Calculated properties

Crystal, Symmetry, Theory, Calculated band gap [eV]
Au2TeSe, Cm, HSE06, 0.00
Ta2RuPt6, "C2/m, monoclinic", r2SCAN, 0.00